crystal, system, functional, remark, "core-level Ru 3d5/2 binding energy (from the Fermi level, calibrated to one measured line) [eV]", core-level Ru 3d5/2 binding-energy shift (relative to the substrate's own line) [eV]
clean Ru(0001) surface, "surface Ru atom (bonded to 9 Ru, and to Si of the adsorbate; 0.1 Å below the adsorbate-free surface's top heavy atom) beside reacted Si2Cl6 (split into ClSi (on Ru), 3 × Cl (on Ru) and Cl2Si (on Ru)), coverage 0.99 per nm²", RPBE ΔSCF on r2SCAN+rVV10 geometries, "its lab check passed, but had no case like this; other products may be lower", 279.61, -0.39